formula & space group & theory & result \\
\hline
orthorhombic Ta2Rh3Pt3 & #47 & DFT-r2SCAN & tantalum 5d occupation number per atom 3.7; occupied Ta 5d band center relative to the Fermi level -3.92 eV; rhodium 4d occupation number per atom 8.3; occupied Rh 4d band center relative to the Fermi level -3.11 eV; platinum 5d occupation number per atom 8.9; occupied Pt 5d band center relative to the Fermi level -4.27 eV \\
tetragonal MgRuSn & #129 & DFT-r2SCAN & ruthenium 4d occupation number per atom 7.8; occupied Ru 4d band center relative to the Fermi level -1.74 eV; tin 5s occupation number per atom 1.5; occupied Sn 5s band center relative to the Fermi level -7.39 eV; tin 5p occupation number per atom 3.1; occupied Sn 5p band center relative to the Fermi level -2.68 eV \\
Sc2Si3 & Fdd2 & DFT-r2SCAN & scandium 3d occupation number per atom 2.1; occupied Sc 3d band center relative to the Fermi level -2.17 eV; silicon 3p occupation number per atom 2.9; occupied Si 3p band center relative to the Fermi level -4.08 eV \\
Na2Ba2UO2S4 & P-1 & DFT-r2SCAN & barium 5p occupation number per atom 6.0; mean energy of the filled barium 5p states measured from the valence band edge -11.69 eV; uranium 6d occupation number per atom 2.3; mean energy of the filled uranium 6d states measured from the valence band edge -3.83 eV; uranium 5f occupation number per atom 2.7; mean energy of the filled uranium 5f states measured from the valence band edge -2.03 eV \\
Li3CeSc2Te6 & C2/m & r2SCAN+rVV10 & cerium 5d occupation number per atom 1.9; cerium 4f occupation number per atom 1.3; mean energy of the filled cerium 4f states measured from the valence band edge -0.17 eV; scandium 3d occupation number per atom 1.6; mean energy of the filled scandium 3d states measured from the valence band edge -2.60 eV; tellurium 5s occupation number per atom 1.7 \\
rhombohedral AgAsS2O8 & #148 & DFT-r2SCAN & sulfur 3p occupation number per atom 1.2; mean energy of the filled sulfur 3p states measured from the valence band edge -6.82 eV; oxygen 2p occupation number per atom 4.8; mean energy of the filled oxygen 2p states measured from the valence band edge -3.71 eV \\
hexagonal Hf3Co2IrGa3 & #189 & DFT-r2SCAN & gallium 4s occupation number per atom 1.1; occupied Ga 4s band center relative to the Fermi level -7.22 eV; gallium 4p occupation number per atom 2.4; occupied Ga 4p band center relative to the Fermi level -3.23 eV \\
RuRh5 & P4/mmm & DFT-r2SCAN & ruthenium 4d occupation number per atom 7.1; occupied Ru 4d band center relative to the Fermi level -3.21 eV; rhodium 4d occupation number per atom 8.1; occupied Rh 4d band center relative to the Fermi level -3.17 eV \\